Simulation summary

| formula | space group | theory | computed band gap Eg [eV] |
|---|---|---|---|
| Ga2Sc3N5 | R3m | PBEsol | 2.29 |